First-principles data

r2SCAN+rVV10 run on amorphous SiO2 with 4.1 OH per nm², etch step (*O)2SiF2 + H(g) → (*O)SiF2• + *OH (H• breaking the Si-O back bond, from the O side; once the site has reacted with 1 HF), at a site with one Si that starts bonded to F at 1.57, F at 1.58, O at 1.60 and O at 1.61 Å, whose 1.61 Å bond breaks, 1.45 nm² cell (remark: not checked against measurements; one patch of a glass that a learned potential made; one site of one small amorphous model; the surface is metastable, as it has a lower form) finished: adsorption energy before reaction (negative if bound) = -0.11 eV